SiO2 (P6322), +2.4% biaxial strain in the (0001) plane, other dimensions held by PBE → lowest zone-center optical phonon frequency (negative if imaginary) -25.96 cm⁻¹
NbCo2Al (P4/mmm) by PBEsol → lowest zone-center optical phonon frequency (negative if imaginary) 127.2 cm⁻¹